First-principles data

- MgHfB4 [Pmmm], Ti substituting for Hf, 25% Ti: rSCAN density of states within about 0.4 eV of the Fermi level 0.217 states/eV per atom
- TaC [#194], neutral Ta self-interstitial (Ta_i), supercell of 32 atoms: BLYP density of states within about 0.4 eV of the Fermi level 0.380 states/eV per atom
- SnSi2 [C2/m], As substituting for Sn (next to 1 Si and 3 Sn), 12.5% As: r²SCAN density of states within about 0.4 eV of the Fermi level 0.164 states/eV per atom
- Nb2TiVO8 [#8]: r²SCAN density of states within about 0.4 eV of the Fermi level 0.283 states/eV per atom, spin polarisation near the Fermi level 49.11 %, largest spin moment on one atom 1.385 μB
- NbMoAs4 [#1]: LAK density of states within about 0.4 eV of the Fermi level 0.388 states/eV per atom
- A15 Mo3Ge [#223], Ga atom occupying a Ge lattice site (Ga_Ge), 25% Ga doping: r²SCAN density of states within about 0.4 eV of the Fermi level 0.478 states/eV per atom
- Fe3Ni2 [P4/mmm]: PW91 density of states within about 0.4 eV of the Fermi level 0.741 states/eV per atom, spin polarisation near the Fermi level -46.91 %, largest spin moment on one atom 2.661 μB; vs measured: Fe0.6Ni0.4 (alloy, Fm-3m): ordered moment 2.44 μB (polycrystal, for Fe, 298 K, disordered, neutron scattering)
- ThPd4Al8 [#12], Fe atom occupying a Pd lattice site (Fe_Pd), 1/8 substitution: r²SCAN density of states within about 0.4 eV of the Fermi level 0.354 states/eV per atom